Simulation summary

## Ru$_2$N (R-3m), (11-20)-oriented surface, 5.4 Å thick film
WC results
near-Fermi-level density of states (DOS, window half-width ≈ 0.2 eV): 0.779 states/eV per atom

## TiSi2, (001) film, about 7 Å thick, with Mo for the outermost Si
PBE+rVV10L results
near-Fermi-level density of states (DOS, window half-width ≈ 0.2 eV): 0.743 states/eV per atom